DFT results

Q: What does r²SCAN give for a Ga atom (bonded to 4 O; 3.15 Å from the defect) at an O vacancy (charge +2; the missing O was bonded to 2 In and 2 Zn; nearest metals Zn at 1.8 Å, Zn at 2.0 Å, In at 2.4 Å, In at 2.4 Å and Ga at 3.1 Å) in amorphous In-Ga-Zn oxide (In:Ga:Zn = 5:1:3) (remark: such values missed their lab check; a learned potential made the glass; includes a lasting rearrangement of the glass)?
A: The quadrupole coupling C_Q of ⁷¹Ga is 21.4 MHz and the field-gradient asymmetry η is 0.16.

Q: What does r²SCAN give for a Ga atom (bonded to 4 O; 2.69 Å from the defect) at interstitial H (charge +1; as a hydroxyl; nearest metals Ga at 2.4 Å, In at 2.6 Å, Ga at 2.7 Å, In at 2.7 Å and Ga at 2.8 Å) in a-InGaO (In:Ga = 2:1) (remark: such values missed their lab check; a learned potential made the glass)?
A: The quadrupole coupling C_Q of ⁷¹Ga is -14.3 MHz and the field-gradient asymmetry η is 0.75.

Q: What does LAK on r2SCAN geometries give for a Ga atom (bonded to 5 O at 1.88 to 2.11 Å) in amorphous InGaZnO_x (In/Ga/Zn molar ratio 3/2/1) (defect-free, quenched sample 3) (remark: such values missed their lab check; a learned potential made the glass)?
A: The quadrupole coupling C_Q of ⁷¹Ga is 4.8 MHz.

Task: estimate the r²SCAN result for a Ga atom (bonded to 4 O; 3.12 Å from the defect) at an O vacancy holding one H (charge +1; as H on metal; the missing O was bonded to 1 Ga and 3 Zn; nearest metals Zn at 2.0 Å, Zn at 2.0 Å, Ga at 2.1 Å, Zn at 2.1 Å and Ga at 3.2 Å) in a-GaZnO (Ga:Zn = 1:1) (remark: such values missed their lab check; a learned potential made the glass).
Answer: quadrupole coupling C_Q of ⁷¹Ga 19.0 MHz and field-gradient asymmetry η 0.40

Q: What does LAK on r2SCAN geometries give for a Ga atom (bonded to 4 O at 1.82 to 1.88 Å) in amorphous In-Ga oxide (In:Ga = 1:2) (defect-free, quenched sample 4) (remark: such values missed their lab check; a learned potential made the glass)?
A: The quadrupole coupling C_Q of ⁷¹Ga is 8.0 MHz.

Task: estimate the r²SCAN result for a Ga atom (bonded to 4 O; to 5 O without the defect; 3.66 Å from the defect) at an O vacancy (charge 0; the missing O was bonded to 3 Ga and 1 Zn; nearest metals Ga at 1.4 Å, Ga at 1.8 Å, Zn at 2.6 Å, Ga at 2.8 Å and Ga at 3.5 Å) in a-GaZnO (Ga:Zn = 5:1) (remark: such values missed their lab check; a learned potential made the glass; includes a lasting rearrangement of the glass).
Answer: quadrupole coupling C_Q of ⁷¹Ga -22.5 MHz and field-gradient asymmetry η 0.37

Q: What does LAK on r2SCAN geometries give for a Ga atom (bonded to 5 O; to 4 O without the defect; 3.66 Å from the defect) at an O vacancy (charge +2; the missing O was bonded to 1 In and 2 Ga; nearest metals In at 2.4 Å, Ga at 2.9 Å, In at 3.3 Å, Ga at 3.4 Å and Ga at 3.5 Å) in amorphous In-Ga oxide (In:Ga = 1:1) (remark: such values missed their lab check; a learned potential made the glass; includes a lasting rearrangement of the glass)?
A: The quadrupole coupling C_Q of ⁷¹Ga is 13.1 MHz.

Task: estimate the HSE06 on r2SCAN geometries result for a Ga atom (bonded to 4 O; 3.73 Å from the defect) at interstitial H (charge -1; as H on metal; nearest metals Zn at 1.7 Å, Zn at 1.8 Å, Zn at 2.8 Å, Zn at 3.3 Å and Zn at 3.4 Å) in a-GaZnO (Ga:Zn = 1:5) (remark: such values missed their lab check; a learned potential made the glass; usually not the lowest form at this charge; the sign means little, as η is near 1).
Answer: quadrupole coupling C_Q of ⁷¹Ga -10.3 MHz